rev-vdW-DF2 gives the reaction Mo((CH3)3CN)2(N(CH3)2)2* → Mo((CH3)3CN)2(N(CH3)2)* + N(CH3)2* on Mo(110) precovered with 1.1 (CH3)3CN per nm² (1.75 nm² cell) (remark: this method missed its lab check on clean surfaces' barriers; the barrier may be far too high, as the top wasn't joined to the reactant; no saddle, as the path falls straight to the products) an apparent barrier along the proposed path, referenced to the gas-phase reactant of -3.86 eV.